At the DD-r2SCAN level, the C–Se complex (CP–SeP) in zinc blende InP in F-43m (in its lowest form at each charge) shows a relaxation volume of the defect with charge 0 of -14.6 Å^3, a minimum dE_f/dε over defect orientations for biaxial tensile strain in the (001) plane, charge state 0 of 54 meV/%, a largest (most positive or least negative) strain derivative of the formation energy among defect orientations, (001) biaxial tension, q = 0 of 62 meV/%, a lowest slope of formation energy vs. tensile strain among defect orientations, uniaxial stress along [110], charge 0 of 21 meV/% and a rate of change of the formation energy with uniaxial-stress tensile strain along [110], q = 0, highest value over orientations of 32 meV/%.
At the HSE06 ΔSCF on r2SCAN+rVV10 geometries level, an O atom (in HO2; bonded to O, and to Hf of the surface) of reacted H2O2 (split into HO2 (on Hf) and H (on O)) on clean m-HfO2(001) (coverage 0.95 per nm²) (remark: its lab check passed, but had no case like this; the surface is metastable, as it has a lower form; other products may be lower; less sure, as electrons probably drifted into a level that the hole pulls down) shows a BE(O 1s) relative to E_vac of the surface prior to adsorption (single-line experimental calibration) of 538.09 eV and an O 1s core-level shift with respect to the substrate line of 2.05 eV.
At the HSE06 level, Zr replacing Mg (ZrMg) in MgO in Fm-3m (charge +1, spin 1/2, about D4h symmetry, nucleus: Zr with 6 O at 2.10 to 2.18 Å, part of the defect and with the most spin) (remark: hardly checked against measurements for such a metal; the orbital term is left out, and may be large; the isotropic part lacks core polarization) shows a ⁹¹Zr anisotropic hyperfine coupling constant b (A∥ = a + 2b) of 25.2 MHz.
According to r²SCAN, a Zn atom (bonded to 4 O; 3.51 Å from the defect) at an O vacancy (charge 0; the missing O was bonded to 1 In, 1 Ga and 2 Zn; nearest metals Ga at 1.6 Å, In at 1.6 Å, Zn at 2.7 Å, Zn at 2.9 Å and Ga at 3.1 Å) in amorphous oxide with a metal composition of In:Ga:Zn = 1:1:2 (remark: such values missed their lab check; a learned potential made the glass; the sign means little, as η is near 1) has a ⁶⁷Zn quadrupolar coupling constant C_Q of 18.8 MHz and an asymmetry parameter η of the electric field gradient tensor of 0.92.
At the HSE06 on r2SCAN geometries level, a Ga atom (neighbours O at 1.83, 1.85, 1.86 and 1.89 Å; nearest metal In at 3.00 Å; 3.92 Å from the defect) at an O vacancy holding one H (charge 0; as H on metal; the missing O was bonded to 2 In, 1 Ga and 1 Zn; nearest metals Ga at 1.8 Å, Zn at 2.0 Å, In at 2.3 Å, In at 3.6 Å and In at 3.7 Å) in a-InGaZnO4 (cooling rate 270 K/ps) (remark: a learned potential made the glass; this form is never the stable one in HSE06) shows a Ns↑ − Ns↓ in the atom's PAW sphere of 0.003 electrons, an on-site p spin magnetisation within the PAW radius of 0.002 electrons and a local d spin magnetization in the PAW sphere of 0.002 electrons.
At the r²SCAN level, an added In atom in a-Ta40W35Si25 (relaxed from the largest voids, mean over sites) (remark: a learned potential made the glass) shows a net Bader charge on In at the saddle point of the lowest-barrier jump of -0.22 e, a volume enclosed by the zero-flux surfaces around In at the lowest-barrier hop's saddle point of 17.8 Å^3, a μ(In) at the saddle point, lowest-barrier hop of 0 μ_B and an In nearest-neighbor distance in the transition state of the easiest hop of 2.52 Å.
At the HISS level, the vacancy–F complex (V_Si–F_i) in 4H-SiC in P6_3mc (on the hexagonal site of Si, net spin 0 μB at charge +1 and 1 μB at charge 0) (remark: the same atoms are lower as another defect; the spin is unsure; such barriers missed their lab check, and real ones can be far lower) shows a classical thermal barrier for hole capture from the 1D configuration-coordinate model, starting charge state 0 of 0.00 eV and a Marcus-theory energy barrier to hole capture, initial charge 0 of 0.01 eV.
At the rev-vdW-DF2 level, SiH(NMe2)3 adsorbed on bare Pd(111) (coverage 0.95 per nm², intact) (remark: the same calculation in r2SCAN+rVV10 missed its lab check; partly dissociated, with a bond stretched by over 18%; at best metastable, as a reacted form is lower in r2SCAN+rVV10) shows an adsorption energy (negative if bound) of -1.49 eV.
At the ωB97M-V/SMD//B3LYP-D4 level, the transition state in the aqueous oxidation of the Ge-Ge bond of GeH(GeH3)2-GeH3 (a cluster model of germanium) by peracetic acid with HF (3 further explicit waters, etchant at 1 mol/L, its parts already together, one-step oxidation; at this point: 2 Ge-O bonds form, Ge-Ge breaks, O-O breaks and H transfer) (remark: probably too high, as this functional overestimates saddles with a long O-O bond) shows a Ge-Ge Wiberg bond order (bond to the leaving group) of 0.75, an IAO net charge q(Ge) of the central atom of 0.10 e, a net atomic charge of the leaving Ge from IAO population analysis of 0.36 e and a Ge-O Wiberg bond order (forming bond) of 0.21.
At the RPBE on rescaled rev-vdW-DF2 geometries level, one palladium atom incorporated on the iridium sublattice of IrSi at 3.5 Å below the silicon-terminated (011) face (axes b < a < c) (remark: the same calculation in rev-vdW-DF2 missed its lab check on pure metals) shows a reaction energy ΔE for host + Pd(s) → Pd-substituted host + Ir(s) of -0.07 eV.
At the r2SCAN+rVV10//rev-vdW-DF2 level, the reaction Sc(N(CH3)2)3* → Sc(CH3NCH2)(N(CH3)2)2* + H* on Al/Sc-terminated Al3Sc(111) precovered with 10.3 H per nm² (2.03 nm² cell) (remark: the same calculation in rev-vdW-DF2 missed its lab check on clean surfaces' barriers) shows an ETS − E(gas-phase reactant) of -1.04 eV and a transition-state energy relative to that on the clean surface, both referenced to the gas phase of 1.11 eV.
According to rev-vdW-DF2, RhCl(CO)2 on NH-precovered Rh(211) (7.5 NH/nm²) (1.07 nm² cell) (remark: the layer rearranges into a higher form than its reference, and a lower one may exist; an adsorbed state may be short-lived) has a sum of net atomic Bader charges over the adsorbate of -0.76 e, a change in work function due to adsorption of 0.93 eV and a wavenumber of the stiffest harmonic adsorbate mode of 1777 cm⁻¹.
According to r2SCAN on r2SCAN+rVV10 geometries, one He atom in a-CaMgSi2O6 (at one cell's lowest site, centred 2.39 Å from the nearest atom of the undisturbed glass, closest contact He to Ca 2.43 Å) (remark: not checked against measurements; a learned potential made the glass) has a dissolution energy (referenced to the free gas, negative if favorable) of 0.13 eV.
At the rev-vdW-DF2 level, the transition state for diffusion of F into the N-terminated ε-TaN(10-11) surface (1.2 F atoms/nm², between its most stable site up to 2.15 Å deep and that 2.15 to 4.3 Å deep) (remark: the saddle leads to a state with a displaced host atom) shows a lower transverse-mode frequency of fluorine in the rigid-lattice approximation of 312 cm⁻¹ and a frequency ν of the stiffer of the two F vibrations perpendicular to the diffusion path, host held fixed of 720 cm⁻¹.
According to PBEsol on HSE06 geometries, Be on B's site in h-BN in P63/mmc (at the measured lattice, charge 0, spin 1/2, about C2v symmetry, nucleus: N with 2 B at 1.41 Å and 1 Be at 1.54 Å, 2.69 Å from the atom with the most spin, mean of 2 alike) has an a_iso(¹⁴N) of 0.99 MHz, a ¹⁴N anisotropic hyperfine constant b (A∥ = a + 2b) of 3.06 MHz, a ¹⁴N NQCC of -2.34 MHz and a net spin within the atom's Voronoi cell of 0.064 electrons.
At the HSE06 level, the Zn–Cu complex (Zn_Al–Cu_i) in alpha-Al2O3 (charge +1, spin 1/2, about C1 symmetry, nucleus: O with 4 Al at 1.91 to 2.10 Å and 1 Cu at 1.97 Å, 1.97 Å from the atom with the most spin) shows a spin-up minus spin-down p occupation in the atom's PAW sphere of 0.058 electrons.